Computed values

crystal  system  theory  remark  activation barrier from the separately adsorbed reactants [eV]
reaction MoF6* + H* → MoF5* + HF* on Mo(110) precovered with 5.3 H per nm²  1.12 nm² surface supercell  optB88-vdW//rev-vdW-DF2  the same calculation in rev-vdW-DF2 missed its lab check on clean surfaces' barriers; only an estimate, as no saddle converged; further bonds break past the saddle  0.97
the reaction cyclo[CCHCHCHCHCH]* + O* → cyclo[CCCHCHCHCH]* + OH* on Ru(10-15)  -  r2SCAN+rVV10//rev-vdW-DF2  the same calculation in rev-vdW-DF2 missed its lab check  1.90